DFT results

rhombohedral CaLa2CrO6 [R-3] was studied in PBEsol, where its min. optical phonon freq. at Γ (imag. as negative) equals 87.35 1/cm.
Within PBEsol, rhombohedral Cd4ZnS4Se [R3m] (+3.6% isotropic strain within the (0001) plane) is found to have a min. optical phonon freq. at Γ (imag. as negative) of 30.09 1/cm.
Within PET-MAD-S 1.6 (machine-learned potential), rhombohedral Ta2SiC [R-3m] is found to have a min. optical phonon freq. at Γ (imag. as negative) of 125.0 1/cm.
Within r2SCAN, rhombohedral In3GaAsSb3 [R3m] is found to have a min. optical phonon freq. at Γ (imag. as negative) of 30.61 1/cm, a directionally averaged lattice thermal conductivity κL at 300 K of 12.14 W/m-K, an in-plane (⊥ c) lattice thermal conductivity at 300 K of 12.68 W/m-K and an average lattice thermal conductivity of the isotopically pure crystal at 300 K of 12.22 W/m-K.
Within PBEsol, rhombohedral SrCaPt3Zn [R3m] is found to have a min. optical phonon freq. at Γ (imag. as negative) of 75.56 1/cm.
rhombohedral Ca4ZnSe5 [R-3m] was studied in MACE-MPA-0 (machine-learned potential), where its min. optical phonon freq. at Γ (imag. as negative) equals -29.07 1/cm.
rhombohedral TiVMo2O6 [R3] (+3.6% (0001) biaxial strain, out-of-plane dimension fixed) was studied in r2SCAN (remark: doubtful: the cells may be in different spin or electronic states, so their differences needn't come from the stated change), where its min. optical phonon freq. at Γ (imag. as negative) equals 151.8 1/cm.
Within PET-OMAD-S (machine-learned potential), trigonal BaSrAg2Sb2 [P-3m1] is found to have a min. optical phonon freq. at Γ (imag. as negative) of 44.46 1/cm.
Within r2SCAN, tetragonal MgCdGe2As4 [I-4] ([100] axis strained uniaxially by +1%) is found to have a min. optical phonon freq. at Γ (imag. as negative) of 59.21 1/cm.
tetragonal CdHg4SSe4 [I-4m2] was studied in PET-OMAD-S (machine-learned potential), where its min. optical phonon freq. at Γ (imag. as negative) equals 18.40 1/cm.
Within PBEsol, ScHfRuNi [F-43m] is found to have a min. optical phonon freq. at Γ (imag. as negative) of 147.7 1/cm, an electron-phonon interaction constant lambda of 0.288 and an electron MFP at 300 K of 8.601 nm.
Within LDA, rhombohedral CaZnBr2 [R-3m] (remark: doubtful: it relaxed to a cell whose proportions differ from the given one's by over 8%) is found to have a min. optical phonon freq. at Γ (imag. as negative) of 23.70 1/cm.
rhombohedral Cu3S2Se [R3m] was studied in PBEsol, where its min. optical phonon freq. at Γ (imag. as negative) equals 55.47 1/cm.
Within PBEsol, Ga2AlB2N5 [Cm] is found to have a min. optical phonon freq. at Γ (imag. as negative) of 159.6 1/cm, a mean high-frequency relative permittivity of 5.345 and a directionally averaged long-wavelength refractive index of 2.312.
Hf3LiAl2 [P4/mmm] was studied in vdW-DF3-opt1, where its min. optical phonon freq. at Γ (imag. as negative) equals 53.81 1/cm.
Within PBEsol, orthorhombic Hf3Ti2In [Cmmm] is found to have a min. optical phonon freq. at Γ (imag. as negative) of 97.64 1/cm.
Within HSE06, InYO2 [P63/mmc] (on the lattice of InBiO2) is found to have a min. optical phonon freq. at Γ (imag. as negative) of 49.26 1/cm.
Hf3TiRh4As4 [P-43m] was studied in PET-OMat-S (machine-learned potential), where its min. optical phonon freq. at Γ (imag. as negative) equals 107.7 1/cm.
Within HSE12, monoclinic TlNaTeBr4Cl2 [C2] (keeping the KNaTeBr4Cl2 lattice) is found to have a min. optical phonon freq. at Γ (imag. as negative) of 16.58 1/cm.
Within r2SCAN, InScAl3N5 [R3m] (+2.4% uniaxial strain along [0001], other dimensions held) is found to have a min. optical phonon freq. at Γ (imag. as negative) of 74.90 1/cm, a mean high-frequency relative permittivity of 5.324 and a directionally averaged long-wavelength refractive index of 2.308.
Within HISS, hexagonal dimanganese nitride (Mn2N) [P6_3/mmc] (at p = 4 GPa) is found to have a min. optical phonon freq. at Γ (imag. as negative) of 147.4 1/cm.
Within PET-MAD-S 1.6+D3(BJ) (machine-learned potential), RbKCdTe2 [I-4m2] is found to have a min. optical phonon freq. at Γ (imag. as negative) of 17.71 1/cm.
Na3TeF [Pm-3m] (-0.8% biaxial strain in the (001) plane) was studied in MACE-MPA-0 (machine-learned potential), where its min. optical phonon freq. at Γ (imag. as negative) equals 114.7 1/cm.
Within r2SCAN, orthorhombic MgHf2O5 [Cmcm] is found to have a min. optical phonon freq. at Γ (imag. as negative) of 66.02 1/cm, a directionally averaged lattice thermal conductivity κL at 300 K of 10.97 W/m-K and an average lattice thermal conductivity of the isotopically pure crystal at 300 K of 11.01 W/m-K.